silver chromium niobium sulfide Ag₂Cr₃NbS₈ (R3̄m), spins 120° order | PBEsol | total magnetic moment per atom 0.00 μB per atom
Cs2NaRuC6N6 (Fm-3m) | PBEsol | total magnetic moment per atom 0.06 μB per atom
lanthanum manganese oxide LaMnO₃ (P4/mbm) | HSE06 | total magnetic moment per atom 0.80 μB per atom
Fe2PdNi5 (Pbam), +1% biaxial strain in the (001) plane | PBEsol | total magnetic moment per atom 1.18 μB per atom
titanium iron lead oxide TiFePb₂O₆ (Fm3̄m) | LDA | total magnetic moment per atom 0.21 μB per atom
intermetallic MnPd₂In (Fm3̄m), +3% biaxial strain in the (001) plane, other dimensions held | SCAN+rVV10 | total magnetic moment per atom 1.11 μB per atom
NbRuCoAl9 (R3) | r2SCAN | total magnetic moment per atom 0.16 μB per atom
intermetallic Ce₂Pt₄ZnAl₃ (P4̄m2) | PBEsol | total magnetic moment per atom 0.13 μB per atom
strontium ruthenium iron oxide Sr₃RuFe₂O₉ (P3̄m1), -1% biaxial strain in the (11-20) plane | r2SCAN | total magnetic moment per atom 0.74 μB per atom
intermetallic TiMo₄Co (C2/m), on the lattice of TiMo4Al | r2SCAN | total magnetic moment per atom 0.34 μB per atom
EuAgSeF (P4/nmm) | PBEsol+SOC | total magnetic moment per atom 1.73 μB per atom
intermetallic Mn₃Ga (P6₃/mmc), at 6 GPa | LDA (remark: not the ground state) | total magnetic moment per atom 0.50 μB per atom; vs experimental value: Mn3Ga (D0_22, I4/mmm) at ambient pressure: saturation moment per atom 0.1 μB
intermetallic Rh₂CoBi (I4/mmm), spins parallel | SCAN+rVV10 | total magnetic moment per atom 0.56 μB per atom
intermetallic Pd₃Co (P6₃/mmc), +0.75% biaxial strain in the (0001) plane | PBEsol | total magnetic moment per atom 0.78 μB per atom; vs experimental value: unstrained Pd3Co (phase not stated): saturation moment per atom 0.84 μB
CsFeO₆I (P312), at 5 GPa | r2SCAN | total magnetic moment per atom 0.22 μB per atom
hafnium zirconium molybdenum sulfide HfZrMoS₆ (P3̄1c) | r²SCAN+D3(BJ) (remark: doubtful: the cells may be in different spin or electronic states, so their differences needn't come from the stated change) | total magnetic moment per atom 0.22 μB per atom
iron iridium manganese silicide Fe₄IrMnSi₂ (P4̄m2) | TM | total magnetic moment per atom 1.20 μB per atom
Rh2CoAl2 (I4/mmm) | TASK | total magnetic moment per atom 0.55 μB per atom
Mn₃S₂Se (P6₃mc) | revTPSS | total magnetic moment per atom 2.50 μB per atom
cesium nickel fluoride CsNiF₃ (Pm3̄m) | HSE06 (remark: not the ground state) | total magnetic moment per atom 0.40 μB per atom; vs experimental value: CsNiF3 (phase not stated): saturation moment per atom 0.12 μB (4.2 K, not the form ordering near 2.7 K)
Ti3Co5Al2 (P4/mmm), +2.4% biaxial strain in the (001) plane | PBEsol (remark: doubtful) | total magnetic moment per atom 0.05 μB per atom
MgNiGaO4 (Imma), -0.5% biaxial strain in the (100) plane | r2SCAN | total magnetic moment per atom 0.14 μB per atom
intermetallic Sc₂IrCo (I4₁/amd) | optPBE-vdW | total magnetic moment per atom 0.06 μB per atom
intermetallic TiCoCu (I4mm) | r²SCAN-L | total magnetic moment per atom 0.17 μB per atom